DFT-r2SCAN predicts that CaSc₂HfO₆ in #148 has a ΔH_f of -3.67 eV atom⁻¹.

DFT (LDA) predicts that Pb₄Br₄I₃Cl in #8 (remark: doubtful: it includes the strain energy of another functional's geometry) has a ΔH_f of -1.15 eV atom⁻¹.

r2SCAN+D3(BJ) predicts that CdHg₂Te₃ in #119 has a ΔH_f of -0.29 eV atom⁻¹.

DFT (LDA) predicts that Si3GeCl8 in Pm has a ΔH_f of -1.07 eV atom⁻¹.

PET-OMAD-S (machine-learned potential) gives Sr₂PtZn in #38 a ΔH_f of -0.54 eV atom⁻¹.

DFT-PBEsol gives Cr₂MoSi in #40 a ΔH_f of -0.34 eV atom⁻¹.

GAM predicts that Na₂AgNbO₄ in #121 has a ΔH_f of -1.70 eV atom⁻¹.

DFT-PBEsol predicts that Cd₂SnSiAs₄ in #82 has a ΔH_f of -0.09 eV atom⁻¹.

WC gives SnGe7 in I-42m a ΔH_f of 0.02 eV atom⁻¹.

SevenNet-0 (machine-learned potential) gives In₄AsP₃ in #8 a ΔH_f of -0.21 eV atom⁻¹.

r2SCAN-L gives Co₄Hf₃V in #229 a ΔH_f of -0.36 eV atom⁻¹.

DFT-r2SCAN predicts that Zr₇TiC₂N₂ in #44 has a ΔH_f of -1.04 eV atom⁻¹.

DFT-PBEsol gives NbTaAl₆ in #123 a ΔH_f of -0.38 eV atom⁻¹.

PET-MAD-S 1.6 (machine-learned potential) predicts that ZnHgIn₂F₁₀ in #2 has a ΔH_f of -2.46 eV atom⁻¹.

r2SCAN+D3(BJ)-ATM predicts that ZnZrO3 in Pnma has a ΔH_f of -2.79 eV atom⁻¹.

DFT (LDA) predicts that GaVO₄ in #12 (remark: doubtful: it includes the strain energy of another functional's geometry) has a ΔH_f of -2.46 eV atom⁻¹.